Computed values

N-doped 4H-SiC (P6₃mc, 0.781% of Si sites substituted, 3.8×10²⁰ cm⁻³), ordered array of neutral impurities on quasi-cubic (k) sites, 4 nearest-neighbor C, pure host's r2SCAN lattice, local symmetry C<sub>1h</sub>, spin-orbit coupling neglected by LAK on r2SCAN geometries (remark: not checked against measurements; another form is close in energy, and other methods may prefer it) -> computed band center of the minority-spin N p states within the gap relative to E<sub>VBM</sub> 2.34 eV, computed E − E<sub>V</sub> at the bottom of the minority-spin N p gap level 2.16 eV, computed highest energy of the minority-spin N p-like gap state above the top of the valence band 2.43 eV, occupation of the in-gap N p level in the minority-spin channel 0.0 %, share on N of the minority-spin N p level in the gap 26 %